Simulation summary

We ran transition-state theory on rev-vdW-DF2//r²SCAN+rVV10 on the etch step H2O2(g) → H2O (near the surface, with no covalent bond to it) + O (on the site's neighbour Si and a further Si), with the surface's Si-Si parted (the first reaction of H2O2 near the Si-Si back bond of (*Si)2(*SiH)SiH; biaxially strained by -2%) on hydrogen-passivated Si(100)-2×1 surface with one hydrogen atom on each dimer atom (cell area 1.14 nm²) (remark: r2SCAN+rVV10 missed its lab check on barriers; another bond may react more easily) and found that its log₁₀ of the barrier-crossing rate (s⁻¹ per free site) from the gas phase at 25 °C and 1 Torr is -3.2, its log₁₀ of the barrier-crossing rate (s⁻¹ per free site) from the gas phase at 250 °C and 1 Torr is -0.6, its log₁₀ of the barrier-crossing rate (s⁻¹ per free site) from the gas phase at 600 °C and 1 Torr is 0.9, its log₁₀[k(25 °C)/s⁻¹] for reaction from the adsorbed complex is 3.4 and its log₁₀[k(250 °C)/s⁻¹] for reaction from the adsorbed complex is 7.2. When the reaction N-AlMe(NH2)* + NH3 → N-Al(NH2)2* + CH4 (co-reactant's ligand exchange; following N-H* + AlMe3 → N-AlMe2* + CH4 and then N-AlMe2* + NH3 → N-AlMe(NH2)* + CH4; the grafted Al is bonded to one N and two NH2 of the surface) on β-Si3N4(0001) (NH2: 6.0/nm², NH: 6.0/nm²) (cell area 1.50 nm²) is calculated with transition-state theory on HSE06-D3(BJ)//r²SCAN+rVV10 (remark: r2SCAN+rVV10 missed its lab check on barriers), the log10 of the barrier-crossing rate in s⁻¹ per vacant site from the gas phase at 100 °C and 1 Torr is -13.3, the log10 of the barrier-crossing rate in s⁻¹ per vacant site from the gas phase at 200 °C and 1 Torr is -9.9, the log10 of the barrier-crossing rate in s⁻¹ per vacant site from the gas phase at 300 °C and 1 Torr is -7.7, the log10 of the barrier-crossing rate in s⁻¹ per vacant site from the gas phase at 400 °C and 1 Torr is -6.1, the log10(k_f/s⁻¹) at 100 °C starting from the adsorbed pre-reaction complex is -9.1 and the log10(k_f/s⁻¹) at 200 °C starting from the adsorbed pre-reaction complex is -4.7. We ran transition-state theory on rev-vdW-DF2//r²SCAN+rVV10 on the etch step (*O)SiF3 + CF3(g) → *O• + SiF3(CF3)(g) (CF3• breaking the last Si-O back bond, from the Si side; once the site has reacted with 1 HF) on amorphous SiO2 surface with an F coverage of 4.1 nm⁻² (starting geometry around one Si atom: Si-F bonds of 1.56, 1.56 and 1.57 Å, Si-O bond of 1.60 Å, in a cell of 1.45 nm²) (remark: r2SCAN+rVV10 missed its lab check on barriers; one patch of a glass that a learned potential made; one site of one small amorphous model; semilocal DFT tends to lower or remove radicals' barriers; the products lie above the transition state; the surface is metastable, as it has a lower form) and found that its log10 r (r in s⁻¹ per free site) from the gas phase at 1 Torr, 25 °C is -38.1, its log10 r (r in s⁻¹ per free site) from the gas phase at 1 Torr, 250 °C is -21.2, its log10 r (r in s⁻¹ per free site) from the gas phase at 1 Torr, 600 °C is -11.9, its log10 of the rate coefficient in s⁻¹ for crossing the activation barrier from the adsorbed state, 25 °C is -31.4, its log10 of the rate coefficient in s⁻¹ for crossing the activation barrier from the adsorbed state, 250 °C is -13.0 and its log10 of the rate coefficient in s⁻¹ for crossing the activation barrier from the adsorbed state, 600 °C is -3.2. When the reaction AsH3(g) + Cl* → AsH2* + HCl(g) (exchange with a surface group; the molecule's H atom bonds to the surface group's Cl atom, and the rest of the molecule stays on the surface) at a surface Ga atom on otherwise bare GaAs(110) (H on an adjacent As, 1.35 nm² surface cell) is calculated with transition-state theory on ωB97M-V//r²SCAN+rVV10 (remark: not checked against measurements; the barrier may be largely the molecule's release from another site; the products lie above the transition state), the log10 r (r in s⁻¹ per free site), from the gas phase at 1 Torr and 400 °C is -3.4, the log10 r (r in s⁻¹ per free site), from the gas phase at 1 Torr and 550 °C is -2.4, the log10 r (r in s⁻¹ per free site), from the gas phase at 1 Torr and 700 °C is -1.6, the lg(k/s⁻¹), adsorbed state → TS, at 400 °C is 0.8, the lg(k/s⁻¹), adsorbed state → TS, at 550 °C is 2.9 and the lg(k/s⁻¹), adsorbed state → TS, at 700 °C is 4.4. When the etch step (*N)(*O)2SiF + HF(g) → (*O)2SiF2 + *NH (HF breaking the Si-N back bond) on amorphous Si2N2O with surface concentrations [NH2] = 1.7 nm⁻², [OH] = 3.4 nm⁻² and [NH] = 3.4 nm⁻² (Si with F at 1.59 Å, O at 1.62 and 1.62 Å and N at 1.70 Å in the initial state, 1.70 Å bond ruptured, 1.18 nm² per cell) is calculated with transition-state theory on HSE06-D3(BJ)//r²SCAN+rVV10 (remark: r2SCAN+rVV10 missed its lab check on barriers; its edge-sharing tetrahedra may be unusually reactive; one patch of a glass that a learned potential made; one site of one small amorphous model; the surface is metastable, as it has a lower form), the log₁₀ of the barrier-crossing rate (s⁻¹ per free site) from the gas phase at 250 °C and 1 Torr is -4.9, the log₁₀ of the barrier-crossing rate (s⁻¹ per free site) from the gas phase at 600 °C and 1 Torr is -1.9, the log₁₀[k(25 °C)/s⁻¹] for reaction from the adsorbed complex is -12.6, the log₁₀[k(250 °C)/s⁻¹] for reaction from the adsorbed complex is -1.7 and the log₁₀[k(600 °C)/s⁻¹] for reaction from the adsorbed complex is 4.2. When the reaction NH2(g) + H* → NH3(g) (abstraction by a radical) at a surface N atom on GaN(000-1) with adsorbed H (three-quarters of the surface atoms H-terminated, A = 1.05 nm² per cell) is calculated with transition-state theory on HSE06-D3(BJ)//r²SCAN+rVV10 (remark: r2SCAN+rVV10 missed its lab check on barriers), the log10 r (r in s⁻¹ per free site), from the gas phase at 1 Torr and 700 °C is 3.2, the log10 r (r in s⁻¹ per free site), from the gas phase at 1 Torr and 900 °C is 3.3, the log10 r (r in s⁻¹ per free site), from the gas phase at 1 Torr and 1100 °C is 3.4, the lg(k/s⁻¹), adsorbed state → TS, at 700 °C is 9.5, the lg(k/s⁻¹), adsorbed state → TS, at 900 °C is 9.9 and the lg(k/s⁻¹), adsorbed state → TS, at 1100 °C is 10.2. When the reaction GeH3SiH3(g) + H* → GeH3* + SiH4(g) (exchange with a surface group; the molecule's Ge atom gives one of its own H atoms to the leaving group, and takes the surface's) at a surface Ge atom on hydrogen-passivated germanium (110) surface (1.36 nm² supercell) is calculated with transition-state theory on HSE06-D3(BJ)//r²SCAN+rVV10 (remark: not checked against measurements), the log10 r (r in s⁻¹ per free site), from the gas phase at 1 Torr and 300 °C is -7.7, the log10 r (r in s⁻¹ per free site), from the gas phase at 1 Torr and 400 °C is -6.1, the log10 r (r in s⁻¹ per free site), from the gas phase at 1 Torr and 500 °C is -4.9, the lg(k/s⁻¹), adsorbed state → TS, at 300 °C is 0.0, the lg(k/s⁻¹), adsorbed state → TS, at 400 °C is 1.9 and the lg(k/s⁻¹), adsorbed state → TS, at 500 °C is 3.3. When the reaction PH3(g) → PH2* + H* (dissociative adsorption; PH2 goes to the B atom and H to the Ge atom) at the two atoms of one dimer (bare Ge and bare B) on adsorbate-free Ge(001)-(2×1) (2.56 nm² supercell) is calculated with transition-state theory on rev-vdW-DF2//r²SCAN+rVV10 (remark: r2SCAN+rVV10 missed its lab check on barriers), the log10 r (r in s⁻¹ per free site), from the gas phase at 1 Torr and 400 °C is 4.6, the log10 r (r in s⁻¹ per free site), from the gas phase at 1 Torr and 500 °C is 4.3, the lg(k/s⁻¹), adsorbed state → TS, at 300 °C is 6.7, the lg(k/s⁻¹), adsorbed state → TS, at 400 °C is 7.6 and the lg(k/s⁻¹), adsorbed state → TS, at 500 °C is 8.3.